Within LAK, ordered PdIn$_{0.5}$Al$_{0.5}$ (P4/mmm, No. 123) is found to have an energy of formation of -0.64 eV per atom.

Within AM05, ordered In$_{0.8}$Ga$_{0.2}$P$_{0.6}$As$_{0.4}$ (R3m, No. 160) (remark: doubtful: it includes the strain energy of another functional's geometry) is found to have an energy of formation of -0.21 eV per atom.

Within TPSS, AuRb$_{2}$I (R-3m, No. 166) is found to have an energy of formation of -0.85 eV per atom.

MoAl$_{2}$Sr$_{3}$O$_{9}$ (P-3m1, No. 164) was studied in r²SCAN+D3(BJ)-ATM, where its energy of formation equals -3.11 eV per atom.

Within PET-MAD-S 1.6 (machine-learned potential), Pb$_{2}$ZnBeSbPAs$_{2}$ (P1, No. 1) is found to have an energy of formation of -0.07 eV per atom.

Within PBEsol, PtNiCo$_{2}$Zr$_{8}$ (P422, No. 89) is found to have an energy of formation of -0.42 eV per atom.

Within r²SCAN-L, Cr$_{7}$Nb (I4/mmm, No. 139) is found to have an energy of formation of 0.14 eV per atom.

ordered Ba$_{0.5}$Ca$_{1.5}$BeN$_{2}$ (Amm2, No. 38) was studied in LAK, where its energy of formation equals -0.93 eV per atom.

In4P2AsSb (P3m1) was studied in HSE06, where its energy of formation equals -0.26 eV per atom.

RuFe$_{2}$LaSr$_{2}$O$_{9}$ (P-3m1, No. 164) was studied in SOGGA, where its energy of formation equals -2.13 eV per atom.

AgPt$_{2}$Sc (I4/mmm, No. 139) was studied in vdW-DF3-opt1, where its energy of formation equals -0.83 eV per atom.

Cu$_{2}$PtHf (P4/mmm, No. 123) was studied in HSE06, where its energy of formation equals -0.35 eV per atom.

Al$_{2}$PdFe (P4/mmm, No. 123) was studied in TPSS (remark: doubtful: it includes the strain energy of another functional's geometry), where its energy of formation equals -0.66 eV per atom.

Within HSE06, GaTlS$_{2}$ (I4/mcm, No. 140) is found to have an energy of formation of -0.65 eV per atom.

ordered Ti$_{0.75}$Hf$_{0.25}$Al$_{2}$ (P3m1, No. 156) was studied in MACE-MPA-0 (machine-learned potential), where its energy of formation equals -0.37 eV per atom.

PtNiTi$_{2}$ (P4mm, No. 99) was studied in r²SCAN, where its energy of formation equals -0.56 eV per atom.

AuPt$_{2}$Hf (P4/mmm, No. 123) was studied in r²SCAN, where its energy of formation equals -0.73 eV per atom.

Within WC, PdBaTe$_{2}$ (I-4m2, No. 119) is found to have an energy of formation of -0.99 eV per atom.

LiZr$_{5}$ (P4/mmm, No. 123) was studied in PBEsol, where its energy of formation equals 0.09 eV per atom.

Within LDA, FeCr$_{3}$Mo$_{2}$ (R-3m, No. 166) is found to have an energy of formation of 0.02 eV per atom.

Within HSE06, cinnabar (HgS) (remark: doubtful: it includes the strain energy of another functional's geometry) is found to have an energy of formation of -0.22 eV per atom. Experimentally, HgS (P3221) has a formation enthalpy of -58.2 kJ/mol (298 K, red form).

Within HSE06, Hf3NbC4 (Pm-3m) is found to have an energy of formation of -0.98 eV per atom.

CdKI$_{2}$Br (P4/mmm, No. 123) was studied in SCAN+rVV10, where its energy of formation equals -1.27 eV per atom.

AlAuNi$_{2}$ (P4/mmm, No. 123) was studied in SCAN, where its energy of formation equals -0.50 eV per atom.